{"compound": "pristine Cu(111)", "system": "band of the skeletal bend at NH bonded to C and two Cu (mixed with the bend of NH bonded to C and two Cu; one mode per cell) at the reacting site after the step aniline → NHPh* + H* (aniline dissociates at a bond to H), computational cell 0.9 nm² in area", "method": "r²SCAN+rVV10", "remark": "not checked against measurements; the product may have lower forms", "infrared intensity per cell for polarization perpendicular to the surface [km/mol]": 1.7}
{"compound": "Q³ α-cristobalite SiO2(101) surface (4.9 SiOH nm⁻²)", "system": "band of the Si-O stretch of OH bonded to Si (mixed with the bend of OH bonded to Si; motion of the slab's own bonds; 6 modes per cell) at the reacting site before the step O-SiMe3* + Si2Cl6 → O-Si(SiCl3)Cl2* + SiMe3Cl (earlier: SiMe3(NMe2) binds at O-H and loses NMe2 as HNMe2; SiCl3 = trichlorosilyl), computational cell 1.6 nm² in area", "method": "DFT-PBEsol", "remark": "not checked against measurements; rough, from few k-points", "infrared intensity per cell, sum of the two in-plane polarizations [km/mol]": 660}